With transition-state theory on r2SCAN+rVV10, we obtain for a N monomer on W(110) (remark: this method missed its lab check on barriers) a site-to-site jump frequency per path along the easiest direction at 25 °C of 0.24 s⁻¹, a site-to-site jump frequency per path along the easiest direction at 100 °C of 98 s⁻¹, a site-to-site jump frequency per path along the easiest direction at 250 °C of 93000 s⁻¹ and a site-to-site jump frequency per path along the easiest direction at 400 °C of 4.2e+06 s⁻¹.
Calculations on an In atom (bonded to 5 O; 2.71 Å from the defect) at interstitial H (charge +1; as a hydroxyl; nearest metals In at 2.6 Å, In at 2.7 Å, In at 2.7 Å, Ga at 2.9 Å and In at 3.0 Å) in amorphous In-Ga-Zn oxide (In:Ga:Zn = 10:1:1) with LAK on r2SCAN geometries (remark: such values missed their lab check, which had only other elements; a learned potential made the glass) yield a QCC C_Q for In-115 of -188 MHz.
Calculations on a superlattice of alternating (111) layers of perovskite SrTiO₃ and CaHfO₃ (2 and 2 cation planes in turn, stress-free, space group R3, pseudocubic axes a ≤ b ≤ c) with PBEsol (remark: not checked against measurements; omits the quantum motion that keeps real SrTiO3 non-polar) yield an average a-axis polar displacement of titanium atoms of 0.094 angstrom, an avg. Ti polar shift ∥ b of 0.094 angstrom and a site-averaged Ti polar displacement δc of 0.094 angstrom.
Calculations on a Na-for-Ti substitution (Na_Ti) in cubic strontium titanium trioxide with r²SCAN yield an unpaired-spin count for q = -1 of 0.0, an unpaired-spin count for q = -2 of 1 and an unpaired-spin count for q = -3 of 0.0.
Calculations on a Fe-for-Al substitution (Fe_Al) in sapphire (aluminum(III) oxide) (charge 0, spin 5/2, about C3 symmetry, nucleus: Al with 6 O at 1.84 to 1.97 Å, 3.22 Å from the atom with the most spin, mean of 3 alike) with r2SCAN on HSE06 geometries yield a ²⁷Al quadrupolar coupling constant of 1.96 MHz and an atomic spin population (Voronoi partitioning) of 0.003 electrons.
With PBEsol on r2SCAN geometries, we obtain for Ag migration by the vacancy mechanism in NiAl in Pm-3m (on Al's site, paired with a vacancy of Al) (remark: not checked against measurements; activation energies built on it missed their lab check) a 3D migration barrier of 2.38 eV and a peak energy of the highest impurity–vacancy exchange step, measured from the most strongly bound impurity–vacancy pair of 2.38 eV.
Calculations on an In atom (bonded to 3 As at 2.68 to 2.75 Å and 1 In at 3.07 Å; 2.1 Å from the defect's centre; 6.8 Å into the In0.5Ga0.5As from the interface) at an As vacancy (charge +1; 7.9 Å into the In0.5Ga0.5As from the interface) in a stack of Al₂O₃ on In₀.₅Ga₀.₅As(001) with cation termination with r2SCAN ΔSCF on HSE06 geometries (remark: atoms' shifts narrowly missed their lab check; one small model of the interface; the alloy is an ordered stand-in) yield a ΔEB(In 3d) with respect to the mean EB inside the In₀.₅Ga₀.₅As without the defect of 0.16 eV.
Calculations on an O atom (bonded to 2 In and 1 Zn; 3.42 Å from the defect) at interstitial H (charge +1; as a hydroxyl; nearest metals Zn at 2.4 Å, Zn at 2.5 Å, In at 2.5 Å, Zn at 2.5 Å and Ga at 2.6 Å) in a-In–Ga–Zn–O with cation ratio In:Ga:Zn = 5:1:6 with r²SCAN (remark: such values missed their lab check; a learned potential made the glass) yield a ¹⁷O quadrupole coupling constant (C_Q) of 4.21 MHz and a quadrupolar asymmetry parameter ηQ of 0.70.
Calculations on polar orthorhombic Pca2₁ Hf₀.₅Zr₀.₅O₂ with Gd on an Hf site paired with a vacant O site at the 180° domain wall on (010) (sign change of the tetragonal order parameter at a locally Pbca wall, polar sheets in register, layer-by-layer cation order along c, charge +1 defect at (x, y, z) = (0, 0, 0) and (0.25, -0.25, -0.25) of the nonpolar parent cell, 3-fold O site, one such defect every 53 Å² of wall, O crosses the metal plane during wall migration) with LDA on r2SCAN+rVV10 geometries (remark: not checked against measurements) yield a domain-wall propagation barrier in the absence of the defect, at equal wall area of 0.766 eV.
With RPBE//rev-vdW-DF2, we obtain for surface-bound Al(CH₃) on the (111) facet of iridium (lateral cell area: 1.03 nm²) (remark: not checked against measurements) an adlayer formation energy per adsorbate at 9.7/nm², with bulk Al, gaseous CH₄ and gaseous H₂ as reference states of -0.57 eV.
Calculations on AlCl3 adsorbed on fluorinated anatase TiO2(001), with 4.7 terminal F per nm² (coverage 0.78 per nm², intact) with r2SCAN+rVV10 (remark: not checked against measurements; the real surface's reconstruction is left out; counts from the monomer, though the vapour can be largely dimers) yield an Ead (negative values indicate attraction to the surface) of -1.97 eV.
Calculations on an O atom (neighbours Ga at 1.86 Å (which has 4 O), Zn at 1.99 Å (4 O), In at 2.20 Å (6 O), In at 2.22 Å (5 O); 3.96 Å from the defect) at an O vacancy holding one H (charge +1; as H on metal; the missing O was bonded to 3 In and 1 Zn; nearest metals In at 2.0 Å, In at 2.2 Å, Zn at 2.2 Å, In at 2.7 Å and In at 3.5 Å) in a-In–Ga–Zn–O with cation ratio In:Ga:Zn = 5:1:3 with r2SCAN ΔSCF (remark: not checked against measurements; a learned potential made the glass; without the cell's charged background, about 0.2 eV higher per unit of positive charge) yield a ΔBE(O 1s) relative to the O mean in the defect-free film of 0.58 eV.